Calculated properties

crystal	case	method	remark	electric quadrupole coupling constant C_Q of the O-17 nucleus [MHz]
a-InGaZnO4 model prepared by cooling at 270 K/ps	O atom (bonded to 2 In and 2 Zn; 3.64 Å from the defect) at an O vacancy holding one H (charge -1; as H on metal; the missing O was bonded to 1 In, 1 Ga and 2 Zn; nearest metals Ga at 1.9 Å, In at 2.2 Å, Zn at 2.2 Å, Zn at 2.7 Å and Zn at 3.6 Å)	LAK on r2SCAN geometries	such values missed their lab check; a learned potential made the glass; it may ionize in a larger cell; metals trap two of the electrons, and in HSE06 such forms are almost never as stable as charge +1	-2.51